Task: estimate the ωB97M-V/SMD//B3LYP-D4 with no outer waters result for [La(C10H12N2O8)(H2O)3]⁻(aq) (roughly capped square antiprismatic, singlet, ligand bound by 2 amine N and 4 carboxyl O; ligand, in any protonation state: ethylenediaminetetraacetate).
Answer: lowest Wiberg bond index (WBI) among the La–carboxyl O bonds 0.27, highest La–O(carboxyl) Wiberg bond order 0.37, lowest La–N_amine Wiberg bond index 0.20, max La–N(amine, ligand) WBI 0.21, lowest La–H2O bond order (Wiberg) 0.15 and largest La–water Wiberg bond order 0.21